First-principles data

1. Hf₂S₃Se [No. 6]: LDA m_h* (harmonic average over directions) 0.301 m_e